Formula, Space group, Functional, Energy width ΔE of the hyperbolic window [eV], "Mean ε2 over 800–2500 nm (interband only, no Drude term)"
La3CuZn2, P4/mmm, r²SCAN, 0.00, 29
Mg2ZnAl, Pmmm, r²SCAN, 0.00, 47
SmPdGa, Pnma, r²SCAN, 0.00, 47
Ca3Ni, Cmcm, r²SCAN+rVV10, 0.00, 34